## silanol-terminated SiO2 (α-cristobalite, (101) face) with 4.9 single ≡Si–OH sites per nm², Cl atom (in C2H7Cl2HfN2; bonded to Hf; accepting an H bond from O; one of 2 alike) of the adsorbed product of the step O-HfCl3* + Me2NNH2 → O-HfCl2(NHNMe2)* + HCl (earlier: HfCl4 binds at O-H and loses Cl as HCl), 0.61 nm⁻² coverage
r2SCAN+rVV10 results
remark: the product may have lower forms
r(Cl-Hf): 2.44 Å
H-bond distance as acceptor, measured to the H on the donor O: 2.31 Å
perpendicular height above the outermost heavy atom of the adsorbate-free substrate: 2.0 Å